DFT results

scalar-relativistic r2SCAN predicts that an isolated pair of neutral Ni and Rb atoms (lowest electronic state found, relative to the separate atoms) (remark: not checked against measurements) has an interaction energy at a separation of 0.6 Å of 932.5 eV, an interaction energy at a separation of 0.7 Å of 537.0 eV, an interaction energy at a separation of 0.8 Å of 300.7 eV, an interaction energy at a separation of 0.9 Å of 174.5 eV, an interaction energy at a separation of 1 Å of 104.9 eV and an interaction energy at a separation of 1.1 Å of 64.52 eV. r2SCAN meta-GGA predicts that an O atom (bonded to 1 In, 1 Ga and 1 Zn; 2.96 Å from the defect) at interstitial H (charge -1; as H on metal; nearest metals Zn at 1.6 Å, Ga at 2.0 Å, Zn at 3.0 Å, Zn at 3.1 Å and In at 3.2 Å) in low-density amorphous InGaZnO₄ (5.53 g/cm³) (remark: such values missed their lab check; a learned potential made the glass; usually not the lowest form at this charge) has a NQCC C_Q for ¹⁷O of 5.04 MHz and an electric field gradient asymmetry parameter of 0.63. detailed balance with unit sticking on optB88-vdW//rev-vdW-DF2 predicts that MeCpH adsorbed on Ru(0001) (MeCpH: 1-methylcyclopentadiene) (remark: the same calculation in rev-vdW-DF2 missed its lab check on binding energies) has a log10(k_des/s⁻¹) at 200 °C of -5.4, a log10(k_des/s⁻¹) at 300 °C of -1.2 and a log10(k_des/s⁻¹) at 400 °C of 1.7. harmonic transition-state theory on optB88-vdW//rev-vdW-DF2 predicts that SiHCl₃* → SiCl₃* + H* on Co(0001) (remark: the same calculation in rev-vdW-DF2 missed its lab check on barriers; the path may rise further; it probably has a faster way to split; only an estimate, as no saddle converged; further bonds break past the saddle) has a log10 k_fwd (s⁻¹) at 200 °C of 6.7, a log10 k_fwd (s⁻¹) at 300 °C of 7.5, a log10 k_fwd (s⁻¹) at 400 °C of 8.1, a log10 of the reverse rate coefficient in s⁻¹ per surface site at 300 °C, for unit coverages of the reacting species of -4.2 and a base-10 logarithm of the reactive sticking coefficient at 300 °C of -4.0. r2SCAN meta-GGA gives Bi-doped monoclinic HfO₂ (P21/c) with Bi on 6.25% of cation sites and charge-compensating vacancies on 1.56% of O sites (σ = 0, single SQS configuration, Hf₃₀Bi₂O₆₃) an average low-frequency dielectric constant at constant strain of 18.5, a minimum principal value of the static relative permittivity tensor at fixed strain of 15.6, a second-largest principal static permittivity at constant strain of 19.5 and a highest principal static k value at fixed strain of 20.6. PBEsol ΔSCF on r2SCAN+rVV10 geometries predicts that a C atom (in C2H6Si; bonded to 3 H and Si; one of 2 alike) of the adsorbed product of the step O-H* + O-SiMe2(NMe2)* → (O)2SiMe2* + HNMe2 (earlier: SiMe2(NMe2)2 binds at O-H and loses NMe2 as HNMe2) on OH-terminated amorphous SiO₂ (4.1 OH nm⁻²) (adsorbed at an areal density of 0.69/nm²) (remark: not checked against measurements; one small patch, and a learned potential made the glass; the surface is metastable, as it has a lower form; the product may have lower forms) has a C 1s binding energy shift relative to C bonded to 3 H and one Si in gas-phase SiMe2(NMe2)2 of 0.49 eV. r2SCAN meta-GGA gives a pair made of an O self-interstitial and a Ga dopant on an Al site (Oᵢ–Ga_Al) in alpha-aluminium oxide (charge state 0) a Bader partial charge q on one oxygen atom lying 3.5 Å from the defect center of -1.68 e, a Bader partial charge q on one oxygen atom lying 3.6 Å from the defect center of -1.68 e, a Bader partial charge q on one oxygen atom lying 4.6 Å from the defect center of -1.68 e and a Bader partial charge q on one aluminum atom lying 4.8 Å from the defect center of 2.52 e. LDA on r2SCAN+rVV10 geometries predicts that a freestanding HfO₂ membrane with (010) faces and 6 cation layers, derived from the monoclinic P21/c polymorph (surface loading of 1 NH₃ for every 26 Å² of each face) (remark: not checked against measurements; sensitive to the arrangement of H) has an unsigned vacuum potential jump ΔV_vac between opposite faces of 0.01 eV. rev-vdW-DF2 on r2SCAN+rVV10 geometries gives one H2O molecule in hydrogenated a-SiCN containing 39 atom % H (Si₃₆N₂₂C₂₈H₅₄ supercell) (at the bottleneck of one simulation cell, centered 1.94 Å from the nearest atom of the unperturbed glass, shortest guest–host contact H···H 1.90 Å) (remark: not checked against measurements; the glass is a bond-switching model; for the intact gas, which may also react with the glass) an activation energy for permeation, from the gas phase to the top of the easiest path through the glass of 0.09 eV and an energy barrier for diffusion along the easiest path through the glass (highest point minus lowest-energy site) of 0.68 eV. a collision-limit estimate on CCSD(T)//PBE0-D3(BJ) with Lindemann falloff gives the gas-phase reaction Zn(C2H5)(hfac) → Zn(hfac) + C2H5 (hfac: hexafluoroacetylacetonate) (remark: not checked against measurements) an upper bound on the rate constant as log10(k/s⁻¹), 300 °C, 100 Pa N₂ of -7.3. ωB97M-V//ωB97X-D3(BJ) gives gaseous MoI4 (name: molybdenum tetraiodide) an energy change of the cation on relaxation from the neutral geometry of -0.01 eV and an energy of the relaxed anion relative to the anion at the neutral geometry of -0.69 eV. r2SCAN+rVV10 with HSE06 band edges + a hydrogenic model with r2SCAN's band mass predicts that Sn-site Er in tetragonal tin monoxide (remark: an unsure finite-size correction; this method missed its lab check; 4f levels left out) has a donor level (+/0) above Ev of 0.26 eV and a donor level (+/0) below Ec of 0.01 eV. r2SCAN+rVV10 predicts that zinc blende ZnO with Cd on 4.17% of the cation sites (stress-free, one quasi-random Zn46Cd2O48 cell) (remark: not checked against measurements) has an a of 4.559 angstrom. r2SCAN meta-GGA predicts that an extra Na atom in organosilicate glass (SiCOH) with one methyl group to three Si (charge state 0, averaged over the lowest-energy site in each cell) (remark: this method missed its lab check; the glass is a bond-switching model) has a shortest interatomic distance from Na of 2.48 angstrom. LC-ωPBE-D3(BJ)/SMD//B3LYP-D4 predicts that ethylenediamine-promoted hydrolytic cleavage of the Si–N bond of SiF₃-NHSiH₃ (a cluster representing silicon nitride) in water (1 M etchant, 3 more waters treated explicitly, associative channel) (remark: this method missed its lab check) has a Gibbs free energy of the fourth intermediate (adduct) relative to the separated reactants at 25 °C of -24.2 kJ/mol and a G(product complex) − G(separated reactants) at 25 °C of -76.3 kJ/mol. DFT (PBEsol) gives the Σ77 (645)[11-2] symmetric tilt grain boundary in fcc Rh (remark: the same calculation in r2SCAN missed its lab check) a GB energy of 1.399 J m⁻².